1. rock-salt HfN (space group Fm-3m), -1.2% biaxial strain in the (001) plane: TPSS density of states N(E) averaged over approximately E<sub>F</sub> ± 0.2 eV 0.292 states/eV per atom, Fermi-surface average of v<sub>F</sub> 11.15 10⁵ m/s
2. Pd, (110) plane strained biaxially by -3%: PBE density of states N(E) averaged over approximately E<sub>F</sub> ± 0.2 eV 2.051 states/eV per atom, Fermi-surface average of v<sub>F</sub> 3.044 10⁵ m/s, average in-plane stress (tensile positive) -6.541 GPa